orthorhombic SrRh2Zn3 (Cmcm) by r2SCAN => optical dielectric constant (real part, 633 nm) -4.0, Im(ε) at 633 nm 14
B1 lanthanum mononitride by GW (G₀W₀@HSE06) => calculated direct gap E_g^dir 0.88 eV, Z_VBM 0.74, Z factor at the conduction band edge 0.80, calculated fundamental gap including spin–orbit effects 0.80 eV, calculated direct band gap with SOC 0.80 eV
cubic IrCuZnGa (F-43m) by r2SCAN => Ir 5d projected DOS at the Fermi level (states/eV per Ir atom) 0.64, Cu 3d projected DOS at the Fermi level (states/eV per Cu atom) 0.12, Zn 3d projected DOS at the Fermi level (states/eV per Zn atom) 0.013, Ga 4s projected DOS at the Fermi level (states/eV per Ga atom) 0.054, Ga 4p projected DOS at the Fermi level (states/eV per Ga atom) 0.38
orthorhombic K5TcO4Cl2 (Amm2) by r2SCAN => b-axis hole mass m_h,b 30 m_0
orthorhombic Ti3AuN (Cmcm) by r2SCAN => titanium 3d occupation number per atom 2.8, centroid of the occupied Ti 3d PDOS (E_F = 0) -2.08 eV, gold 5d occupation number per atom 9.5, centroid of the occupied Au 5d PDOS (E_F = 0) -5.48 eV, nitrogen 2p occupation number per atom 4.2, centroid of the occupied N 2p PDOS (E_F = 0) -5.32 eV
hexagonal YScAu (P-62m) by r2SCAN => average Bader volume of Y 17.7 Å^3, average Bader volume of Sc 13.5 Å^3, average Bader volume of Au 40.4 Å^3
KAuSe (Cmcm) by r2SCAN+rVV10 => pressure coefficient of the band gap dE_g/dP -0.8 meV/GPa, calculated change in band gap per unit volumetric strain 0.01 eV, calculated slope of the minimum direct gap vs. ln(V/V_0) -0.94 eV, incompressibility K 19.1 GPa
cubic Cs2TlIrI6 (Fm-3m) by r2SCAN+rVV10 shifted to the HSE06 gap => coefficient of direct absorption for 589 nm light 0.00 per μm, photovoltaic efficiency limit of a 0.5 μm film from direct optical transitions 16.1 %